{"formula": "ScAl2InO6", "sg": "R3", "xc": "HSE06", "remark": "doubtful: it includes the strain energy of another functional's geometry", "mixing enthalpy with respect to R3 ScAl3O6 and R3 ScIn3O6 [meV/atom]": 53.21}
{"formula": "AlLi2Pd", "sg": "F-43m", "case": "(110) face, 8.6 Å film", "xc": "r²SCAN", "WF [eV]": 3.95}